First-principles data

Task: estimate the MACE-MPA-0 (machine-learned potential) result for Hf2PdNiSi2 (space group #160).
Answer: c44 55.39 GPa, Voigt-Reuss-Hill Poisson ratio ν_VRH 0.338, speed of sound (longitudinal, polycrystalline) 4.955 km s⁻¹, polycrystalline transverse sound velocity 2.451 km s⁻¹ and θ_D from the mean sound velocity 317.1 K

Task: estimate the DFT-PBEsol result for the (10-11) surface of TaCo6Si6 (space group P6/mmm) (7.3 Å film).
Answer: workfunction 5.07 eV

Q: What does r²SCAN+rVV10 give for a neutral Se vacancy (site 1 of 3) in In4Se3S (space group #6) (32-atom simulation cell, with respect to the elemental phases) (remark: doubtful: it includes the strain energy of another functional's geometry)?
A: The defect formation enthalpy ΔH_f is 2.46 eV.

Q: What does HISS give for As-site Si in Sr5As3 (space group #193) (1/12 substitution)?
A: The DOS near E_F (about ±0.4 eV) is 0.197 states/eV per atom.